First-principles data

| Compound | Space group | Case | Method | Remark | Result |
|---|---|---|---|---|---|
| amorphous phase of In-Ga-Zn-O with 1:4:1 cation stoichiometry | - | O atom (bonded to 2 Ga and 1 Zn at 1.82 to 1.96 Å), defect-free quenched configuration #1 | HSE06 on r²SCAN geometries | such values missed their lab check; a learned potential made the glass | ¹⁷O QCC (C_Q) 5.60 MHz |
| oxidative attack of aqueous H2O2, accompanied by the H3O⁺ ion, on the Si–Ge bond of the Si(GeH3)(OH)2-GeH3 cluster representing SiGe | - | 3 extra explicit H2O, preassociated etchant at 1 mol/L, multistep oxidation | ωB97M-V/C-PCM//B3LYP-D4 | this method missed its lab check | G_rel of the reactant complex (RC) at 25 °C, with the infinitely separated reactants set to zero 7.6 kJ mol⁻¹; free energy of activation from the separated reactants to the first transition state at 25 °C (Si–O bond formation with 2 hydrogen transfers) 51.5 kJ mol⁻¹; relative Gibbs energy of the intermediate adduct (25 °C, separated reactants taken as zero) 49.4 kJ mol⁻¹; ΔG(TS2) vs. separated reactants (Ge–O forming, Si–Ge and O–O breaking, H transfer, 25 °C) 69.1 kJ mol⁻¹; ΔG of the product complex vs. separated reactants (25 °C) -472.5 kJ mol⁻¹ |
| free-standing monolayer 1H-MoS2 with one S vacancy in the upper face, at 2% biaxial tension | - | periodic boundary conditions, 80-atom sheet | HSE06+rVV10 on r²SCAN+rVV10 geometries | - | highest filled level relative to the vacuum (upper face) -6.25 eV; lowest empty level relative to the vacuum (upper face) -4.80 eV |
| B4C | Cm | interstitial Mo | r²SCAN with HSE06 band edges | a lower state may be missing; less sure for a partly filled d or f shell; the host's gap may be too narrow | trap level Et − Ev (−/0) 2.74 eV; trap depth Ec − Et (−/0) 1.06 eV; trap level Et − Ev (2−/−) 3.14 eV; trap depth Ec − Et (2−/−) 0.66 eV |
| tetragonal molybdenum disilicide (MoSi2) | I4/mmm, tetragonal | vacancy-assisted gold migration, on the Mo sublattice, in a pair with one Mo vacancy | PBEsol on r²SCAN geometries | not checked against measurements; an upper bound; activation energies built on it missed their lab check | Em in the (001) plane 6.18 eV; upper bound on the 3D migration barrier 7.27 eV; maximum saddle-point energy of the dopant-moving jumps, with the lowest dopant–vacancy pair as zero 2.41 eV |
| Si-O bond breaking by HF2⁻(aq) in a cluster model of hydrogen silsesquioxane (SiH3-OSiH3) | - | 1 M etchant, 3 more waters treated explicitly, associative channel | ωB97M-V/SMD//B3LYP-D4 | this method missed its lab check; the change with temperature is unreliable | activation free energy at 80 °C (largest rise from the reactants or any earlier minimum) 69.8 kJ mol⁻¹; log10(k_Eyring/s⁻¹) per bond at 80 °C with 1 mol/L etchant 2.5 |
| TMA/Ag(111) (clean surface) | - | non-dissociative adsorption, θ = 0.87 nm⁻² | r²SCAN+rVV10 | this method missed its lab check | Ead with ½ E(Al2Me6) as the gas-phase reference -0.35 eV |
| monoclinic HZO (HfZrO4) | Pc, monoclinic | pair made of a hydrogen interstitial and a tantalum-for-hafnium substitution, polar orthorhombic phase, Hf and Zr in alternate (001) planes, charge -2, C1 symmetry, local vibrational mode: the highest of 3 | PBEsol at r²SCAN's lattice | - | harmonic frequency ω 1797 cm^-1 |
| rearranged m-HfO2(001) slab with HCl adsorbed on the bare surface at an areal density of 11.4 nm⁻² | - | reaction HCl(g) → HCl(surface, split or whole), surface unit cell of 1.05 nm² | HSE06//r²SCAN+rVV10 | not checked against measurements; a rebuilt layer, which a real surface needn't reach | mean ΔE_rxn from zero up to this coverage -1.05 eV; mean differential reaction energy over the coverage step from 8.5 per nm² to this coverage -0.80 eV |
| amorphous TiO2 surface bearing 4.1 OH groups per nm² | - | tricarbonyl(trimethylenemethane)ruthenium adsorbed on a full inhibitor layer of acetylacetone (enol) (bound by Hacac + OH* → C5H7O2* + H2O; 2.0 per nm²), 1.46 nm² surface unit cell | HSE06-D3(BJ)//r²SCAN+rVV10 | not checked against measurements; one patch of a glass that a learned potential made | E_ads of the molecule (negative = bound) -0.93 eV |
| alpha-cristobalite SiO2 (101) surface carrying 4.9 × 10¹⁴ single silanols/cm² | - | band of the bend of OH bonded to Hf and Si (mixed with the wag of NH2 bonded to Hf and N; 2 modes per cell) at the reacting site after the step O-HfCl3* + N2H4 → O-HfCl2(NHNH2)* + HCl (earlier: HfCl4 binds at O-H and loses Cl as HCl), 1.6 nm² supercell | r²SCAN+rVV10 | such values missed their lab check in r2SCAN+rVV10; the product may have lower forms | lowest harmonic frequency in the band 1056 cm^-1; maximum harmonic wavenumber among the band's modes 1064 cm^-1; harmonic wavenumber for polarization perpendicular to the surface 1061 cm^-1; harmonic frequency for in-plane polarization 1056 cm^-1 |
| gas-phase dissociative ionization e⁻ + TeH(OMe) → Te(OMe)⁺ + H + 2 e⁻ | - | - | r²SCAN-D4//ωB97X-D3(BJ) | not checked against measurements | thermochemical reaction threshold ΔE(0 K) 10.79 eV |
| reactant complex of the gas-phase abstraction Ru(CH2CHCHCH2)(PhEt) + OH → Ru(cyclo[C(CHCH3)CHCHCHCHCH])(CH2CHCHCH2) + H2O | - | doublet; PhEt: ethylbenzene | PBE0-D3(BJ)//ωB97X-D3(BJ) (ωB97X-V for some structures) | not checked against measurements | enthalpy relative to the separated reactants at 298 K -137.4 kJ mol⁻¹ |
| cubic germanium (Ge) | Fd-3m, cubic | (111)[11-2] shear with a fixed superimposed hydrostatic pressure of 8 GPa, other stresses relaxed to their hydrostatic values, stress and strain in excess of the hydrostatic preload | r2SCAN | - | minimum eigenvalue of the acoustic tensor at 21% shear strain 6.2 GPa |
| Si(100)-(2×1), with one H on each dimer atom | - | reaction Si-H* + TiI4 → Si-TiI3* + HI, 1.18 nm² cell, gas at 10 Pa | transition-state theory on r²SCAN+rVV10 | this method missed its lab check on sticking probabilities; with estimated vibrations | base-10 logarithm of the per-site net rate in s⁻¹ at 150 °C, assuming no competing reactions -16.8; base-10 logarithm of the per-site net rate in s⁻¹ at 250 °C, assuming no competing reactions -13.9; base-10 logarithm of the per-site net rate in s⁻¹ at 350 °C, assuming no competing reactions -11.8; base-10 logarithm of the per-site net rate in s⁻¹ at 450 °C, assuming no competing reactions -10.4 |
| gas-phase ligand exchange between AlH(CH3)2 and SiH2Cl2 to form AlH(CH3)Cl and SiH2ClCH3 | - | - | transition-state theory with Eckart tunneling on r²SCAN-D4//ωB97X-D3(BJ) | not checked against measurements | log₁₀[k∞(100 °C)/(cm³ molec⁻¹ s⁻¹)] -23.9; log₁₀[k∞(200 °C)/(cm³ molec⁻¹ s⁻¹)] -22.1; log₁₀[k∞(300 °C)/(cm³ molec⁻¹ s⁻¹)] -20.8; log₁₀[k∞(400 °C)/(cm³ molec⁻¹ s⁻¹)] -19.9 |
| pristine Ru(0001) | - | reaction CHO2* → H* + CO2 at a full inhibitor layer of HCOOH (bound by HCOOH → CHO2* + ½ H2; 7.6 per nm²), 1.57 nm² surface unit cell | RPBE//r²SCAN+rVV10 | r2SCAN+rVV10 missed its lab check on layers' densities and losses; a higher saddle may lie on the way | activation energy (E_act) 1.14 eV |
| amorphous phase of In-Ga-Zn-O with 1:3:2 cation stoichiometry | - | O atom (neighbours Ga at 1.83 Å (which has 4 O), Ga at 1.87 Å (4 O), Zn at 1.97 Å (4 O); 2.55 Å from the defect) at an O vacancy holding one H (charge +1; as H on metal; the missing O was bonded to 3 Ga and 1 Zn; nearest metals Ga at 1.8 Å, Ga at 2.2 Å, Ga at 2.3 Å, Zn at 2.3 Å and Ga at 2.9 Å) | r2SCAN | not checked against measurements; a learned potential made the glass; without the cell's charged background, about 0.2 eV higher per unit of positive charge; with the core hole its sign may differ | O 1s XPS binding energy shift (initial-state approximation) referenced to the mean of all O sites in the defect-free film 0.39 eV; initial-state oxygen 1s core-electron binding energy minus that of the same atom without the defect 0.54 eV |
| gas-phase reaction Cu(hfac)(NCMe) → Cu(hfac) + MeCN | - | NCMe: acetonitrile, hfac: hexafluoroacetylacetonato | a collision-limit estimate on CCSD(T)//PBE0-D3(BJ) | not checked against measurements | maximum possible log10 k∞ at 200 °C, k∞ in s⁻¹ 1.2; maximum possible log10 k∞ at 300 °C, k∞ in s⁻¹ 3.9; maximum possible log10 k∞ at 400 °C, k∞ in s⁻¹ 5.8 |
| cubic copper (Cu) | Fm-3m, cubic | freestanding (111) thin film (t = 1.86 nm), slab of 9 atomic layers, ordered F adlayer (9 atoms/nm²) on the top surface | PBEsol on rescaled r²SCAN geometries | this method missed its lab check on elements' work functions | WF (avg. of top and bottom faces) 5.72 eV |
| gas-phase dissociation Ir(EtCp)(CO)2⁺ → Ir(CO)2⁺ + EtCp | - | - | ωB97M-V//ωB97X-D3(BJ) | not checked against measurements; a ground state's spin is unsure | E_diss at 0 K 5.38 eV |
| a-Al2O3/a-In3GaZn2O8 stack | - | O atom (bonded to 1 H at 0.98 Å, 1 Zn at 1.97 Å and 1 In at 2.14 Å; bonded to the added H; 1.7 Å into the amorphous In3GaZn2O8 from the interface) at an O vacancy with added 2 H (charge +2; 2.0 Å into the amorphous In3GaZn2O8 from the interface) in a stack | r²SCAN ΔSCF on HSE06 geometries | atoms' shifts narrowly missed their lab check; one small model of the interface; includes a wider rearrangement of the stack; the passivant doesn't stay bonded at the defect | ΔEB(O 1s) referenced to the average line position inside the a-In3GaZn2O8 layer without the defect 1.41 eV |
| amorphous InGaZnO4 quenched at 270 K/ps | - | O atom (bonded to 2 In and 1 Ga at 1.84 to 2.21 Å), defect-free quenched configuration #2 | r²SCAN with semicore states | such values missed their lab check; a learned potential made the glass | ¹⁷O QCC (C_Q) 3.29 MHz |
| Cu(111)/Pca2_1-HfO2(111)/Cu(111) junction in short circuit | - | single-domain slab with 6 cation planes, fcc copper strained to fit it, atomically abrupt interfaces, polarization measured from the cubic fluorite structure | PBEsol on r²SCAN+rVV10 geometries | the same calculation in r2SCAN+rVV10 missed its lab check; the electrode is strained by up to 6.2%; an electrode reconstructed; includes any change in the interface's bonding | ferroelectric modulation of the electron barrier height (polarisation away from minus towards the electrode) 0.16 eV |
| defect complex of an oxygen vacancy and an added hydrogen atom near the a-HfO2/a-InGaZnO4 heterointerface | - | d_int = 0.0 Å (in a-HfO2, from interface #1) | HSE06 | one site in one model | total spin magnetic moment (q = +1) 0.00 μ_B; H–Zn bond length, the shortest bond of the H atom, in charge state +1 1.677 angstrom; IAO charge on the hydrogen atom (q = +1) -0.37 e |
| gas-phase reaction Ti(MeCp)F3 → Ti(MeCp)F2 + F | - | - | PBE0-D3(BJ) | - | bond-breaking enthalpy at 298 K 506.8 kJ mol⁻¹; entropy change of the reaction at 298 K and 1 bar 151 J/(mol K) |
| Cl impurity in the coherent twin boundary (Σ3 [1-10](111) symmetric tilt) of FCC Ir | - | solute concentration per unit boundary area: 1.3 nm⁻² | r2SCAN | this method missed its lab check | E_seg at the most stable site (reference: most stable site in bulk Ir, negative = bound) -0.19 eV |
| gaseous SiCl2BrI | - | name: bromodichloroiodosilane | ωB97M-V//ωB97X-D3(BJ) | - | proportion of Si 3s character in the extra electron's orbital in the optimised anion structure 28 %; proportion of I 5p character in the extra electron's orbital in the optimised anion structure 27 %; proportion of Br 4p character in the extra electron's orbital in the optimised anion structure 17 %; proportion of Si 3p character in the extra electron's orbital in the optimised anion structure 15 %; proportion of Cl 3p character in the extra electron's orbital in the optimised anion structure 8 %; root-mean-square radius of the excess electron's orbital at the optimized anion geometry 2.5 angstrom |
| Ga on Se's site in free-standing monolayer 2H-WSe2 | - | - | rev-vdW-DF2 | a lower bound, as the guest's own compounds aren't counted; not checked against measurements | E^f[D^0] at the W-rich limit, with solid Ga as the Ga reservoir 2.71 eV; E^f[D^0] at the Se-rich limit, with solid Ga as the Ga reservoir 3.46 eV |
| gaseous InCl3(NMe3)⁻ | - | doublet, anion of: trichloro(trimethylamine)indium | ωB97X-D3(BJ) | - | centre-to-ligand In–Cl distance 2.542 angstrom; r(In-N) 2.441 angstrom; Cl–In–Cl angle 119 °; Cl–In–N valence angle 85 ° |
| La_Hf at the head-to-tail 90° (011) DW in o-Hf0.5Zr0.5O2 (Pca21) | - | a twin that exchanges b and c, by the operation (a,c,b), cations ordered in planes that alternate along a, charge -1, defect at (0, 0, 0) of the non-polar parent's cell, one defect per 75 Å² of wall | LDA on r²SCAN+rVV10 geometries | not checked against measurements; the periodic cell distorts the wall's potential step; uncorrected for its images' field, which can attract the wall | energy difference between the two domains (absolute value) 0.001 eV |
| beta-NbPd3 | Pmmn, orthorhombic | relaxed using the r2SCAN functional, c the shortest axis and b the longest | HSE06 + Boltzmann transport with a constant mean free path | the same calculation in r2SCAN missed its lab check; a component's sign depends on the scattering that is assumed; so anisotropic that a polycrystal's value can lie far from the mean | 295 K ordinary Hall coeff. (low field, B along a, − for electrons, + for holes) 2.71 ×10⁻¹⁰ m³/C; initial slope dρ_H/dB of the ordinary Hall resistivity for B ∥ b at 295 K (negative if electron-like) -2.31 ×10⁻¹⁰ m³/C; weak-field ordinary Hall constant at 295 K for a c-axis field (positive if hole-like) 4.73 ×10⁻¹⁰ m³/C; orientation-averaged normal Hall coefficient at 295 K (low field, negative for n-type conduction) 1.71 ×10⁻¹⁰ m³/C |